Simulation summary

Formula	Symmetry	Functional	Remark	Result
intermetallic SrMgRh	Pnma	DFT-r2SCAN	-	absorption of a small sphere in water (400 to 700 nm) 21 μm²/μm³; absorption of a small sphere in water (700 to 1350 nm) 6.1 μm²/μm³
ScZr4N4 (scandium zirconium nitride)	I4/m	DFT-r2SCAN	-	quadrupole coupling size (Zr) 7.83 MHz; highest NQR line (Zr) 2.35 MHz; field gradient Vzz (N) -0.69 ×10²¹ V/m²; field gradient's asymmetry (N) 0.78; quadrupole coupling size (N) 0.341 MHz; highest NQR line (N) 0.322 MHz
Rb2LiNpS4	P2/m	r2SCAN+rVV10	-	nearest neighbours (Np–S) 2.50 Å; nearest neighbours (Li–S) 2.67 Å; nearest neighbours (Rb–S) 3.22 Å
La4PtTe3 (lanthanum platinum telluride)	Cmmm	r2SCAN+rVV10	metallic, and in good metals electrons carry most of the heat	bulk over shear modulus 2.17; longitudinal sound speed 3.62 km/s; transverse sound speed 1.93 km/s; mean sound speed 2.16 km/s; Debye temperature 201 K; minimum lattice thermal conductivity 0.41 W/(m K)